DFT results

formula	system	method	remark	result
adsorbate-free Cu (111) facet	N atom (bonded to 3 C, and to Cu of the surface) of intact adsorbed (3-dimethylaminopropyl)dimethylindium, at a coverage of 1.14/nm²	RPBE ΔSCF on r²SCAN+rVV10 geometries	its lab check passed, but had no case like this; partly dissociated, with a bond stretched by over 18%; at best metastable, as a reacted form is lower	N 1s binding energy (referenced to the Fermi level, calibrated to one measured line) 399.58 eV
unfunctionalized (10-10) face of ZnO in the wurtzite structure	N atom (in FN; bonded to F, and to O of the surface) of reacted NF3 (split into FN (on O) and 2 × F (on Zn)), at a coverage of 0.75/nm²	PBEsol ΔSCF on r²SCAN+rVV10 geometries	its lab check passed, but had no case like this; other products may be lower; less sure, as electrons probably drifted into a level that the hole pulls down; functionals disagree widely	N 1s BE (vs. E<sub>vac</sub> of the adsorbate-free surface, one-point calibration to experiment) 407.60 eV
hydroxylated anatase TiO2(001), with 4.7 terminal OH per nm²	N atom (in C11H24N3Zr; bonded to H, 2 C and Zr) of reacted ZrCp(NMe2)3 (turned into C11H24N3Zr (with H from the slab, on O)), coverage 0.78 per nm²	PBEsol ΔSCF on r²SCAN+rVV10 geometries	its lab check passed, but had no case like this; the real surface's full reconstruction is left out; other products may be lower	N 1s BE (vs. E<sub>vac</sub> of the adsorbate-free surface, one-point calibration to experiment) 405.10 eV
adsorbate-free Mo (110) facet	N atom (in C2H6NSi; bonded to 2 C and Si) of reacted SiH3(NMe2) (split into C2H6NSi (on Mo) and 3 × H (on Mo)), at a coverage of 0.89/nm²	PBEsol ΔSCF on r²SCAN+rVV10 geometries	its lab check passed, but had no case like this; other products may be lower	N 1s binding energy (referenced to the Fermi level, calibrated to one measured line) 398.48 eV
bare monoclinic HfO2(001)	N atom (in C3H10NSi; bonded to H and Si, and to 2 Hf of the surface) of reacted SiMe3(NHSiMe3) (split into C3H10NSi (on Hf) and C3H9Si (on O)), coverage 0.95 per nm²	PBEsol ΔSCF on r²SCAN+rVV10 geometries	its lab check passed, but had no case like this; the surface is metastable, as it has a lower form; other products may be lower	N 1s BE (vs. E<sub>vac</sub> of the adsorbate-free surface, one-point calibration to experiment) 402.86 eV
bare Ru(0001)	N atom (bonded to H and 2 C, and to Ru of the surface) of intact adsorbed HNEtMe, coverage 0.99 per nm²	PBEsol ΔSCF on r²SCAN+rVV10 geometries	its lab check passed, but had no case like this	N 1s binding energy (referenced to the Fermi level, calibrated to one measured line) 399.76 eV
NH<sub>2</sub>/NH-terminated β-Si<sub>3</sub>N<sub>4</sub>(10-10) with 4.5 NH<sub>2</sub> nm⁻² and 4.5 NH nm⁻²	surface N atom (bonded to 2 H and Si, and to Al of the adsorbate; donating an H bond to N; level with the adsorbate-free surface's top heavy atom; one of 2 alike) beside intact adsorbed AlCl3, at a coverage of 0.76/nm²	PBEsol ΔSCF on r²SCAN+rVV10 geometries	its lab check passed, but had no case like this	N 1s BE (vs. E<sub>vac</sub> of the adsorbate-free surface, one-point calibration to experiment) 403.15 eV; N 1s chemical shift referenced to the substrate's own N 1s line 1.68 eV
(111) surface of TiN with a full oxygen overlayer where the next nitrogen layer would lie and hydrogen on every third oxygen atom	N atom (in C11H24HfN3, which has no bond to the surface; bonded to H, 2 C and Hf; donating 2 H bonds to O) of reacted HfCp(NMe2)3 (turned into C11H24HfN3 (with H from the slab, with no bond to the surface)), at a coverage of 0.62/nm²	r²SCAN ΔSCF on r²SCAN+rVV10 geometries	its lab check passed, but had no case like this; an idealized termination; other products may be lower; the hole is probably overscreened in this small cell; a charge-transfer final state, so the main line may lie higher	N 1s binding energy (referenced to the Fermi level, calibrated to one measured line) 401.54 eV; N 1s chemical shift referenced to the substrate's own N 1s line 4.32 eV; N 1s final-state shift vs. the substrate line 2.06 eV
bare Cu2O(111)	N atom (in C8H21N2Si; bonded to H, C and Si; donating an H bond to O) of reacted SiH2(NHtBu)2 (split into C8H21N2Si (on Cu and O) and OH (with O from the slab, with no bond to the surface)), coverage 0.81 per nm²	r²SCAN ΔSCF on r²SCAN+rVV10 geometries	its lab check passed, but had no case like this; another termination may be more stable; the surface is metastable, as it has a lower form; includes a rearrangement of the slab; other products may be lower	N 1s BE (vs. E<sub>vac</sub> of the adsorbate-free surface, one-point calibration to experiment) 403.57 eV
bare monoclinic ZrO2(-111)	N atom (bonded to N and O) of intact adsorbed N2O, coverage 0.75 per nm²	HSE06 ΔSCF on r²SCAN+rVV10 geometries	its lab check passed, but had no case like this; less sure, as electrons probably drifted into a level that the hole pulls down	N 1s BE (vs. E<sub>vac</sub> of the adsorbate-free surface, one-point calibration to experiment) 411.63 eV
InP(110) (clean surface)	N atom (bonded to 2 C and Si, and to In of the surface) of intact adsorbed SiMe2(NMe2)2, at a coverage of 0.68/nm²	HSE06 ΔSCF on r²SCAN+rVV10 geometries	its lab check passed, but had no case like this	N 1s BE (vs. E<sub>vac</sub> of the adsorbate-free surface, one-point calibration to experiment) 404.10 eV
a-Ta<sub>2</sub>O<sub>5</sub> functionalized with OH at 4.7 groups/nm²	N atom (in C8H19N2Ta; bonded to C and Ta) of the adsorbed product of the step O-H* + O-Ta(NtBu)(NEt2)2* → (O)2Ta(NtBu)(NEt2)* + HNEt2 (earlier: Ta(NtBu)(NEt2)3 binds at O-H and loses NEt2 as HNEt2), at a coverage of 0.79/nm²	HSE06 ΔSCF on r²SCAN+rVV10 geometries	its lab check passed, but had no case like this; one small patch, and a learned potential made the glass; the surface is metastable, as it has a lower form; the product may have lower forms	N 1s BE (vs. E<sub>vac</sub> of the adsorbate-free surface, one-point calibration to experiment) 401.09 eV